First-principles data

DFT (PBEsol) gives the (010) surface of GaAlAs2 (Cm) (6.0 Å film) an electron affinity (EA) of 4.54 eV.

PBE+D3 predicts that the BaSeS(0 1 0) surface (Cc, No. 9) (9.6 Å thick layer) has an electron affinity (EA) of 2.94 eV.

r2SCAN+rVV10 gives a two-dimensional structure of InS (P63/mmc, No. 194) (1-layer) an electron affinity (EA) of 4.35 eV.

revPBE gives the ordered Ga0.5Al0.5P0.5Sb0.5(11-20) surface (R3m, No. 160) (6.2 Å thick layer) an electron affinity (EA) of 4.86 eV.

DFT (PBE) predicts that the LiErO2(0 0 1) surface (I41/amd, No. 141) (7.8 Å thick layer) has an electron affinity (EA) of 3.63 eV.

HSEsol gives a (100) film of MgSiO3 (about 12 Å thick (on the ordered crystal's own axes)) an electron affinity (EA) of 2.75 eV.

DFT (r2SCAN) predicts that the (11-20) surface of InAlNSb (P3m1) (7.8 Å film) has an electron affinity (EA) of 4.58 eV.

hybrid DFT (HSE06) gives the TiSnS4(1 1 0) surface (Imma, No. 74) (10.2 Å thick layer) an electron affinity (EA) of 5.18 eV.

DFT (LDA) gives the ordered Mg0.5Zn0.5F2(1 0 0) surface (P-421m, No. 113) (4.7 Å thick layer) an electron affinity (EA) of 4.76 eV.

DFT (PBE) predicts that the thortveitite-type Sc2Si2O7(1 1 0) surface (5.1 Å thick layer) has an electron affinity (EA) of 3.28 eV.

r2SCAN+rVV10 gives the AgBiS2(11-20) surface (R-3m, No. 166) (8.0 Å thick layer) an electron affinity (EA) of 3.82 eV.

RPBE+D3 gives the cubic KBH4(1 1 0) surface (F-43m, No. 216) (4.7 Å thick layer) an electron affinity (EA) of 1.40 eV.